[DFT-HSE06] tetragonal potassium azide (I4/mcm): computed electronic band gap = 5.57 eV